[ωB97X-D3(BJ)] gaseous SiEt3Cl⁺, doublet, cation of: chlorotriethylsilane: Hirshfeld charge on the Si atom = 0.47 e, least positive Hirshfeld charge on one ethyl ligand = 0.08 e, most positive Hirshfeld charge on one ethyl ligand = 0.38 e, Hirshfeld charge on the Cl atom = -0.01 e, Hirshfeld spin population on the Si atom = 0.16, lowest Hirshfeld spin population on one ethyl ligand = 0.06
[ωB97X-D3(BJ)] gaseous Si(NEt2)(OMe)2⁺, singlet, cation of: (diethylamido)dimethoxosilicon: Hirshfeld charge on the Si atom = 0.74 e, Hirshfeld charge on the diethylamido ligand = 0.21 e, Hirshfeld charge on each methoxo ligand = 0.03 e
[ωB97X-D3(BJ)] gaseous SiFCl2Br, name: bromodichlorofluorosilane: Hirshfeld charge on the Si atom = 0.39 e, Hirshfeld charge on the F atom = -0.18 e, Hirshfeld charge on each Cl atom = -0.08 e, Hirshfeld charge on the Br atom = -0.06 e
[ωB97X-D3(BJ)] gaseous Si(NMe2)(OMe)⁺, doublet, cation of: (dimethylamido)(methoxo)silicon: Hirshfeld charge on the Si atom = 0.69 e, Hirshfeld charge on the dimethylamido ligand = 0.23 e, Hirshfeld charge on the methoxo ligand = 0.08 e, Hirshfeld spin population on the Si atom = 0.75, Hirshfeld spin population on the dimethylamido ligand = 0.11, Hirshfeld spin population on the methoxo ligand = 0.14
[ωB97X-D3(BJ)] gaseous SiCl3(StBu)⁻, doublet, in loosely held pieces, anion of: (tert-butanethiolato)trichlorosilane: Hirshfeld charge on the Si atom = 0.22 e, least positive Hirshfeld charge on one Cl atom = -0.22 e, most positive Hirshfeld charge on one Cl atom = -0.18 e, Hirshfeld spin population on the Si atom = 0.01, lowest Hirshfeld spin population on one Cl atom = 0.00, highest Hirshfeld spin population on one Cl atom = 0.01
[ωB97X-D3(BJ)] gaseous Si(NMe2)3(OEt), name: tris(dimethylamino)(ethoxy)silane: Hirshfeld charge on the Si atom = 0.48 e, Hirshfeld charge on each dimethylamido ligand = -0.11 e, Hirshfeld charge on the ethoxo ligand = -0.15 e
[ωB97X-D3(BJ)] gaseous SiF3(acac)⁺, doublet, rearranged, cation of: (acetylacetonato)trifluorosilane: Hirshfeld charge on the Si atom = 0.73 e, Hirshfeld charge on each F atom = -0.15 e, Hirshfeld spin population on the Si atom = 0.01, Hirshfeld spin population on each F atom = 0.00
[ωB97X-D3(BJ)] gaseous SiClI3⁺, doublet, rearranged, cation of: chlorotriiodosilane: Hirshfeld charge on the Si atom = 0.25 e, Hirshfeld charge on the Cl atom = 0.01 e, least positive Hirshfeld charge on one I atom = 0.15 e, most positive Hirshfeld charge on one I atom = 0.29 e, Hirshfeld spin population on the Si atom = 0.01, Hirshfeld spin population on the Cl atom = 0.00
[ωB97X-D3(BJ)] gaseous SiF3Br⁻, doublet, anion of: bromotrifluorosilane: Hirshfeld charge on the Si atom = 0.25 e, least positive Hirshfeld charge on one F atom = -0.29 e, most positive Hirshfeld charge on one F atom = -0.26 e, Hirshfeld charge on the Br atom = -0.45 e, Hirshfeld spin population on the Si atom = 0.59, lowest Hirshfeld spin population on one F atom = 0.03
[ωB97X-D3(BJ)] gaseous SiH2ClBr, name: bromochlorosilane: Hirshfeld charge on the Si atom = 0.32 e, Hirshfeld charge on each H atom = -0.06 e, Hirshfeld charge on the Cl atom = -0.11 e, Hirshfeld charge on the Br atom = -0.10 e
[ωB97X-D3(BJ)] gaseous SiH2(NEtMe), name: (ethylmethylamido)dihydridosilicon: Hirshfeld charge on the Si atom = 0.19 e, Hirshfeld charge on each lone H on the central Si = -0.08 e, Hirshfeld charge on the ethylmethylamido ligand = -0.03 e, Hirshfeld spin population on the Si atom = 0.69, Hirshfeld spin population on each lone H on the central Si = 0.06, Hirshfeld spin population on the ethylmethylamido ligand = 0.19
[ωB97X-D3(BJ)] gaseous SiH2(OiPr)⁺, singlet, cation of: dihydrido(isopropoxo)silicon: Hirshfeld charge on the Si atom = 0.81 e, Hirshfeld charge on each lone H on the central Si = 0.01 e, Hirshfeld charge on the isopropoxo ligand = 0.17 e
[ωB97X-D3(BJ)] gaseous SiMe2Br2, name: dibromodimethylsilane: Hirshfeld charge on the Si atom = 0.34 e, Hirshfeld charge on each methyl ligand = -0.06 e, Hirshfeld charge on each Br atom = -0.11 e
[ωB97X-D3(BJ)] gaseous SiF3(O2CH)⁺, doublet, cation of: trifluoro(formato)silane: Hirshfeld charge on the Si atom = 0.79 e, least positive Hirshfeld charge on one F atom = -0.13 e, most positive Hirshfeld charge on one F atom = -0.12 e, Hirshfeld charge on the formato ligand = 0.58 e, Hirshfeld spin population on the Si atom = 0.01, lowest Hirshfeld spin population on one F atom = 0.00
[ωB97X-D3(BJ)] gaseous SiI(NMe2)3⁺, doublet, cation of: tris(dimethylamino)iodosilane: Hirshfeld charge on the Si atom = 0.42 e, Hirshfeld charge on the I atom = 0.04 e, least positive Hirshfeld charge on one dimethylamido ligand = 0.04 e, most positive Hirshfeld charge on one dimethylamido ligand = 0.25 e, Hirshfeld spin population on the Si atom = 0.01, Hirshfeld spin population on the I atom = 0.00
[ωB97X-D3(BJ)] gaseous SiMe(NMe2)3, name: tris(dimethylamino)(methyl)silane: Hirshfeld charge on the Si atom = 0.45 e, Hirshfeld charge on the methyl ligand = -0.10 e, Hirshfeld charge on each dimethylamido ligand = -0.11 e